compound & symmetry & system & method & electron affinity (EA) [eV] \\
\hline
Cd3S2Te & P3m1 & (11-20) surface, 6.4 Å film & HISS+SOC & 3.62 \\